DFT results

crystal & space group & method & mean distance from Lu to its 4 nearest neighbours [Å] \\
\hline
orthorhombic B4Ir4LaLuN2 & Cmmm & r2SCAN & 2.722 \\